DFT results

r2SCAN on r2SCAN+rVV10 geometries gives a surface Ru atom (bonded to H and 9 Ru; level with the adsorbate-free surface's top heavy atom; one of 4 alike) beside the adsorbed product of the step Ru(dmbd)(CO)3 → C9H9O3Ru* + H* (Ru(dmbd)(CO)3 dissociates at a C-H bond of one of the diene's methyls; dmbd = 2,3-dimethylbutadiene) on clean Ru(0001) surface (adsorbed at an areal density of 0.99/nm²) (remark: the product may have lower forms) a ground-state QTAIM charge of Ru of 0.04 e, a q_Bader(Ru) with the core hole (hole charge included) of -0.25 e and a difference between the highest and lowest initial-state Ru 3d5/2 shifts of like atoms of 0.07 eV.